- (111) Zr3NbO surface (Pm-3m, No. 221): r²SCAN specific surface energy 1.9 J m-2
- Ga5As3Te3 (Cm, No. 8): r²SCAN ion-clamped dielectric constant (r²SCAN) 11.32